DFT results

Formula, Space group, Method, Cell volume per atom [Å³/atom]
Cu₂ZrSc₃, P4/mmm, AM05, 19